Computed values

Bi2SnTe4(10-17) slab (R-3m), terminated by a half-occupied layer of Bi2SnTe2 over Te, from the bulk band edges by r2SCAN+rVV10 => EA 4.09 eV
bodieite (Bi2(SO4)(TeO3)2), (310) surface, terminated by Bi over BiO, from the bulk band edges by HSE06 hybrid DFT => EA 2.04 eV